| Compound | Symmetry | Case | Theory | Remark | Result |
|---|---|---|---|---|---|
| fluorinated wurtzite ZnO(10-10) slab, 11.9 F per nm² | - | F atom (bonded to Mo, and to 2 Zn of the surface) of intact adsorbed MoF6, coverage 0.75 per nm² | r²SCAN on r²SCAN+rVV10 geometries | the surface is metastable, as it has a lower form; partly dissociated, with a bond stretched by over 18%; at best metastable, as a reacted form is lower; a bond of the surface opens | ground-state partial charge on F from Bader analysis -0.75 e; q_Bader(F) with the core hole (hole charge included) -0.07 e; ΔN_Bader of the adsorbate (core-hole state minus ground state, overestimates charge transfer) 0.31 |
| monoclinic HfO2 | P21/c | Sc on Hf's site next to Sc on Hf's site, charge -1, spin 1/2, about C1 symmetry, nucleus: Sc with 7 O at 2.06 to 2.26 Å, part of the defect, 2.14 Å from the atom with the most spin | PBEsol on HSE06 geometries | transition-metal guests' couplings missed their lab check; this charge is never the stable one | a_iso(⁴⁵Sc) -9.94 MHz; anisotropic hyperfine constant b of ⁴⁵Sc (A∥ = a + 2b) 0.28 MHz |
| CH3-precovered Mo(321) (7.2 CH3 per nm²) with adsorbed CH2 | - | 1.11 nm² cell | rev-vdW-DF2 | this method missed its lab check on clean surfaces; the search may have missed a lower arrangement of the layer | formation energy ΔEf with respect to gaseous CH4 and H2 0.34 eV; adsorption energy difference from the bare surface (positive if weaker) 0.01 eV |
| HCHO* dissociation to CH2* and O* on Rh(111) with 1.9 preadsorbed methylcyclopentadienyl groups per nm² | - | 1.57 nm² cell | harmonic transition-state theory on optB88-vdW//rev-vdW-DF2 | the same calculation in rev-vdW-DF2 missed its lab check on clean surfaces' barriers | log10(k1/s⁻¹), forward step, T = 200 °C 2.8; log10(k1/s⁻¹), forward step, T = 300 °C 4.6; log10(k1/s⁻¹), forward step, T = 400 °C 6.0; log10 of the reverse rate constant in s⁻¹ at 300 °C, per site at unit coverages 2.1 |
| pristine (111) facet of Ir | - | ordered monolayer of the thiol C11H25NS (R-SH → RS* + ½ H2, R = 11-aminoundecyl), 5.24 molecules per nm², 1 per cell | rev-vdW-DF2 | - | gauche defect count of the molecular tails 0 per cell; average number of bonds between adsorbate and surface, Nb 3 per molecule; average S–Ir bond length (molecule–surface) 2.55 Å |
| pristine (110) facet of W | - | ordered monolayer of the carboxylic acid C13H23F3O2 (R-COOH → RCOO* + ½ H2, R = 12,12,12-trifluorododecyl) | BEEF-vdW on rev-vdW-DF2 geometries | this kind of calculation missed its lab check; at one density or more, a carboxylate has bent over, and binds through its carbon too | most favourable monolayer density in terms of energy per molecule (of 3.54, 4.04 and 4.72) 4.04 molecules/nm² |
| hexagonal La2O3 | P-3m1 | N on O's site next to Zr on La's site, charge +1, spin 1/2, on the O site with 6 La at a mean 2.73 Å, about C1 symmetry, nucleus: La with 6 O at 2.36 to 2.81 Å and 1 N at 2.64 Å, 2.64 Å from the atom with the most spin | r²SCAN on HSE06 geometries | this charge is never the stable one; the isotropic part lacks core polarization | ¹³⁹La isotropic hyperfine coupling constant 158 MHz; ¹³⁹La dipolar hyperfine term A_dip (A∥ = A_iso + 2A_dip) 42.8 MHz |
| gas-phase addition reaction of MoOCl3 with SiH2Cl2 giving Mo(SiH2ClO)Cl4 | - | - | PBE0-D3(BJ)//ωB97X-D3(BJ) | not checked against measurements | activation enthalpy ΔH‡ at 298 K for the doublet pathway from isolated reactants 47.5 kJ/mol |
| hydroxylated bixbyite In2O3(111) (3.4 bridging OH nm⁻²) | - | reaction O-InMe(dmp)* + H2O → O-In(OH)(dmp)* + CH4 (co-reactant's ligand exchange; following O-H* + InMe2(dmp) → O-InMe(dmp)* + CH4; the grafted In is bonded to one O and one OH of the surface; dmp = 3-dimethylaminopropyl), 1.78 nm² cell | rev-vdW-DF2//r²SCAN+rVV10 | not checked against measurements | reactant adsorption energy (negative if bound) -1.00 eV; reaction energy after desorption of the gaseous product, relative to the separated reactants -0.79 eV; reaction energy ΔE, separated reactants → separated products, at the most favorable site found -0.94 eV; reaction energy ΔE, separated reactants → adsorbed products (before desorption) -0.97 eV; energy required to desorb the gaseous product 0.19 eV |
| gaseous SiMe3(dmp) | - | name: (3-dimethylaminopropyl)trimethylsilane | G0W0@ωB97X-D3(BJ)//ωB97X-D3(BJ) | not checked against measurements | binding energy of occupied level 23 counted down from the HOMO, degenerate levels counted once 28.4 eV |
| β-phase Si3N4(0001) with surface densities of 6.0 nm⁻² for fluorine and 6.0 nm⁻² for NH | - | ligand transfer F* + Hhfac → hfac* + HF, which hands hfac to a top Si atom (originally bonded to 3 N and 1 F), 1.50 nm² cell | ωB97M-V//r²SCAN+rVV10 | r2SCAN+rVV10 missed its lab check on barriers | barrier height measured from the adsorbed state 2.23 eV; transition state energy with respect to the separated reactants 1.59 eV; barrier for the reverse step, starting from the adsorbed products 1.31 eV; overall energy barrier, desorption included (largest energy rise from any state to any later state) 2.23 eV |
| ZrSiO4 | I41/amd | Ir on Si's site | HSE06 | spin-orbit coupling matters here, and is left out; less sure for a partly filled d or f shell; the host's gap may be too narrow | (0/−) charge transition level above the VBM 3.75 eV; (0/−) charge transition level below the CBM 2.71 eV; (3−/4−) charge transition level above the VBM 5.36 eV; (3−/4−) charge transition level below the CBM 1.10 eV |
| CH2C(O)CHCCH adsorbed on Al/Ru-terminated RuAl(110) | - | - | r²SCAN+rVV10//rev-vdW-DF2 | the same calculation in rev-vdW-DF2 missed its lab check; the slab's lower magnetic state isn't used | ΔEf (vs. CH4(g), H2O(g), H2(g)) 5.26 eV |
| the gas-phase ion-pair formation e⁻ + AlCl(NMe2) → AlCl⁻ + NMe2⁺ (rearranged) + e⁻ | - | - | PBE0-D3(BJ)//ωB97X-D3(BJ) | not checked against measurements | thermodynamic energy threshold E_thr at 0 K 7.53 eV |
| a-InGaZnO (In:Ga:Zn = 1:3:6) | - | O atom (neighbours Ga at 1.80 Å (which has 4 O), Zn at 1.89 Å (4 O), Zn at 1.95 Å (4 O)), defect-free, quenched sample 8, 1 eV broadening, energy scale calibrated to ZnO's measured peak | LAK with a full core hole on r²SCAN geometries | not checked against measurements; a learned potential made the glass | oxygen K-edge photoabsorption cross section at peak 1 of 5 1.03 Mb; absolute height of the 2nd of 5 peaks in the oxygen K-edge absorption spectrum 0.88 Mb; peak absorption cross section σ_peak at the oxygen K edge (3rd peak out of 5) 0.53 Mb; O K-edge NEXAFS peak height (absolute cross section, 4th of 5 peaks) 0.42 Mb; O K-edge NEXAFS peak height (absolute cross section, 5th of 5 peaks) 0.41 Mb |
| B1 MgO | - | (Li_Mg–Li_Mg) defect complex, charge -1, spin 1/2, about C2v symmetry, nucleus: O with 6 Mg at 2.10 to 2.17 Å, 2.78 Å from the atom with the most spin | HSE06 | HSE06, which gave the structure, may spread the hole too far | principal component of A(¹⁷O) with the smallest absolute value 5.33 MHz; intermediate-magnitude principal value of the ¹⁷O hyperfine tensor 5.36 MHz; largest-magnitude principal value of the ¹⁷O hyperfine tensor -48.6 MHz; core-polarization contribution to the ¹⁷O isotropic hyperfine coupling constant 15.2 MHz |